Computed values

crystal	space group	case	method	calculated widest gap near the Fermi level [eV]	calculated gap between filled and empty levels [eV]
SrYBS4	P21/m, #11	germanium incorporated on the boron sublattice, 1 in 4	r²SCAN+rVV10	1.913	0.000